r²SCAN on r²SCAN+rVV10 geometries predicts that the reaction Si-O + HBr → Si-Br + H-O of one molecule with one Si-O bond in amorphous-phase La2Si2O7 (one site chosen for a low-lying TS, bond length 1.68 Å, attacked Si neighbors: 4 O, leaving O neighbors: 2 Si + 1 La, angles to the bond: 115°, 122°) (remark: the same calculation in r2SCAN+rVV10 missed its lab check on reaction energies; a learned potential made the glass; other bonds change too; the search is unsure in glasses with a metal; the molecule splits at another bond first) has an overall reaction energy from the free gas molecule and guest-free glass to the product (negative if downhill) of 1.15 eV. optB88-vdW//rev-vdW-DF2 gives the reaction Al(dmap)Cl2* → Al(dmap)Cl* + Cl* on Al/Cu-terminated θ-CuAl2(101) (dmap: 1-dimethylamino-2-propoxide) (remark: this method puts whole depositions too far uphill) a reaction energy relative to isolated adsorbed species, without coadsorbate interactions of -0.07 eV. optB88-vdW//rev-vdW-DF2 gives the reaction Zr(CH3O)(MeCp)2(CH2)* → Zr(CH3O)(MeCp)2* + CH2* on Al-terminated D023-ZrAl3(110) (remark: this method puts whole depositions too far uphill) a reaction energy relative to isolated adsorbed species, without coadsorbate interactions of -0.25 eV. rev-vdW-DF2//r²SCAN+rVV10 predicts that the etch step (*Si)2(*SiCl)GeCl + H(g) → (*Si)(*SiCl)GeHCl + *Si• (H• breaking the Ge-Si back bond, from the Ge side) on Cl-covered Si0.5Ge0.5(100) surface (2×1, 1 Cl on each dimer atom) (Ge site with starting neighbours Cl 2.16 Å, Si 2.40 Å, Si 2.41 Å, Si 2.46 Å, the 2.41 Å bond being cleaved, cell area 1.22 nm²) (remark: not checked against measurements; one random arrangement of the alloy; the product isn't quite the equation's) has a reaction energy E_rxn of product formation at the best site located, referenced to infinitely separated reactants of -1.01 eV. RPBE//rev-vdW-DF2 gives the reaction AlF2* → AlF* + F* on Al-terminated NiAl(100) (remark: this method puts whole depositions too far uphill) a reaction energy relative to isolated adsorbed species, without coadsorbate interactions of -0.51 eV. rev-vdW-DF2 on r²SCAN+rVV10 geometries predicts that the reaction Si-H + HBr → Si-Br + H2 of one molecule with one Si-H bond in hydrogenated amorphous silicon, with 10% H (modelled as H12Si108) (at one 1.49 Å bond picked for a low transition state, with the attacked Si bonded to H at 1.49, Si at 2.37, Si at 2.42 and Si at 2.48 Å, and the leaving H to 1 Si) (remark: the same calculation in r2SCAN+rVV10 missed its lab check on reaction energies; a learned potential made the glass; some cells of the glass have a lower form) has a reaction energy ΔE (from the isolated molecule and bare glass, byproduct released as gas, negative if favorable) of -0.95 eV. RPBE//rev-vdW-DF2 predicts that AlI2* + NiCl2* -> AlClI2* + NiCl* on Al-terminated Ni2Al3 (10-11) (remark: this method puts whole depositions too far uphill) has a reaction energy relative to isolated adsorbed species, without coadsorbate interactions of -0.23 eV. r²SCAN+rVV10//rev-vdW-DF2 gives the reaction CH3OH* → CH3* + OH* on Mo(110) precovered with 2.3 acac per nm² (1.75 nm² cell, acac: acetylacetonate) (remark: not checked against measurements; the layer rearranges into a lower form than its reference; the layer has a lower arrangement that the search missed) a reaction energy relative to isolated adsorbed species, without coadsorbate interactions of -1.83 eV. rev-vdW-DF2 gives SiH2Cl2* dissociating into SiH2Cl* and Cl* on Ru/Si-terminated RuSi (CsCl type) (110) precovered with 16.5 Ru per square nanometre (A = 0.97 nm²) (remark: not checked against measurements; the program warned about an electronic state; an adsorbed state may be short-lived; it may split as it lands; the surface itself rearranges) a reaction energy relative to isolated adsorbed species, without coadsorbate interactions of -2.17 eV. HSE06-D3(BJ)//r²SCAN+rVV10 gives the etch step (*Si)Si(OH)3 + H2O(g) + H2O(g) → *SiH + H2O(g) + Si(OH)4(g) (H2O breaking the last Si-Si back bond, with a second H2O as the proton's relay; once the site has reacted with 2 H2O) on Si(110) surface with each topmost Si atom bonded to one H atom (in-plane cell area of 1.25 nm²) (remark: not checked against measurements; may include the relief of strain in an etched pit) a ΔE (separated reactants → separated products) of -2.23 eV, an E(adsorbed products) − E(separated reactants) of -2.98 eV and a ΔE_des for removal of both gas-phase products of 0.75 eV. rev-vdW-DF2//r²SCAN+rVV10 gives the reaction ZnEt* → Zn* + Et* (further dissociation; following ZnEt2 → ZnEt* + Et*; the grafted Zn is bonded to one O of the surface) on clean ZnO(10-10) (wurtzite) (surface supercell of 1.34 nm²) (remark: not checked against measurements) a reaction energy (negative = exothermic) of 1.98 eV and a reaction energy to the product, at the best site found of 1.35 eV. r²SCAN+rVV10//rev-vdW-DF2 predicts that the elementary step CH2CCH* → CHCCH* + H* at the Hf/N-terminated (100) surface of HfN (remark: not checked against measurements) has a reaction energy relative to isolated adsorbed species, without coadsorbate interactions of -0.05 eV. RPBE//rev-vdW-DF2 predicts that the reaction TiF* + H* → Ti* + HF* on Si/Ti-terminated Ti5Si3(0001) (remark: this method puts whole depositions too far uphill; the program warned about an electronic state) has a reaction energy relative to isolated adsorbed species, without coadsorbate interactions of 2.88 eV. rev-vdW-DF2 gives the reaction O2* → 2 O* on Si/Ti-terminated C54-TiSi2(131) (axes a < b < c) (remark: not checked against measurements) a reaction energy relative to isolated adsorbed species, without coadsorbate interactions of -5.47 eV. RPBE//rev-vdW-DF2 predicts that the reaction SiH2Cl2* → SiH2Cl* + Cl* on Ni/Si-terminated NiSi(111) precovered with 1.9 (Cp) per nm² (A = 1.54 nm²) (remark: not checked against measurements; an adsorbed state may be short-lived) has a reaction energy relative to isolated adsorbed species, without coadsorbate interactions of -1.38 eV. r²SCAN+rVV10//rev-vdW-DF2 predicts that the reaction Si(CH3)3(OC(CH3)(CHC(CH3)(O)))* → acac* + Si(CH3)3* on Pt(111) (acac: acetylacetonate) (remark: not checked against measurements) has a reaction energy relative to isolated adsorbed species, without coadsorbate interactions of -0.10 eV.